crystal & space group & system & functional & work function [eV] \\
\hline
(001) La$_6$P$_3$SeS$_2$ surface & C2/m, #12 & top layer La, then S & r2SCAN+rVV10 & 2.89 \\
(001) UGeS surface & P4/nmm, #129 & top layer S, then U & DFT-r2SCAN & 4.19 \\